Simulation summary

r2SCAN+rVV10 run on In2ZnMg (space group P4/mmm, No. 123) finished: modulus of rigidity (G) = 14 GPa, Young's modulus E = 39 GPa
Boltzmann equation in PET-OMat, on a structure that the potential relaxed and DFT didn't run on WCu2PbO6 (space group Pbca, No. 61), temperature: 300 finished: mean phonon thermal conductivity κph at 300 K from the Peierls-Boltzmann equation with a learned interatomic potential = 0.94 W/(m·K), phonon thermal conductivity in the direction of highest conductivity at 300 K from Boltzmann transport calculations with an ML potential = 1.27 W/(m·K), MLIP-BTE phonon thermal conductivity at 300 K, minimised over all directions = 0.67 W/(m·K), anisotropy factor κ_lat(max)/κ_lat(min) at T = 300 K from the BTE with MLIP force constants = 1.91, average isotopically pure lattice thermal conductivity at 300 K (BTE, machine-learning potential) = 0.94 W/(m·K), MLIP-predicted mean relative line width of the phonon modes at 300 K from the Peierls-Boltzmann equation = 3.39 %
r2SCAN+rVV10 run on Sn3S4 (space group C2/m, No. 12) finished: lattice thermal conductivity κa at 300 K from r2SCAN BTE calculations = 1.21 W/(m·K), κL along b at 300 K (r2SCAN, phonon BTE) = 2.20 W/(m·K), lattice thermal conductivity along the c axis at 300 K (BTE, r2SCAN) = 0.66 W/(m·K), phonon mean-free-path at a normalised accumulated thermal conductivity of 0.5 at 300 K (Peierls–Boltzmann equation, r²SCAN) = 6.4 nm, direction-averaged phonon thermal conductivity of the isotopically pure crystal at 300 K from the Boltzmann transport equation with r2SCAN = 1.33 W/(m·K), relative weight of four-phonon processes in the scattering of heat-conducting phonons at 300 K (r2SCAN Boltzmann transport) = 17.4 %
r2SCAN run on Ti2NbB6 (space group C2/m) finished: net magnetic moment μ = 0.00 μB/atom
r2SCAN+rVV10 run on Ge2Te3 (space group R-3m, No. 166) finished: volume = 27.8 Å³ per atom
r2SCAN+rVV10 run on Sc2GaAl (space group Fm-3m), (211) surface finished: surface energy = 1.53 J m-2
r2SCAN run on VNb2B6 (space group R-3m, No. 166) finished: modulus of rigidity (G) = 223 GPa, Young's modulus E = 526 GPa
r2SCAN+U run on HfTi5O6 (space group P-6) finished: modulus of rigidity (G) = 132 GPa, Young's modulus E = 321 GPa